{"compound": "OH-terminated SiO2(101) (α-cristobalite, single silanols, 4.9 OH nm⁻²)", "system": "etch step (*O)3SiBr + HCl(g) → (*O)2SiBrCl + *OH (HCl breaking the Si-O back bond), supercell cross-section 1.63 nm²", "method": "r2SCAN+rVV10", "remark": "not checked against measurements", "adsorption energy before reaction (negative if bound) [eV]": -0.46}
{"compound": "β-Si3N4(0001) surface with 6.0 NH2/nm² and 6.0 NH/nm²", "system": "reaction NH2* + aniline → NHPh* + NH3 (surface group's replacement), slab area 1.50 nm² per cell", "method": "HSE06-D3(BJ)//r2SCAN+rVV10", "remark": "not checked against measurements", "adsorption energy before reaction (negative if bound) [eV]": -0.63, "reaction energy (from the separated reactants to the separated products) [eV]": 0.11, "reaction energy (from the separated reactants to the separated products, at the best site found) [eV]": -0.38, "reaction energy (from the separated reactants to the adsorbed products, before desorption) [eV]": -0.13, "desorption energy of the gaseous product [eV]": 0.25}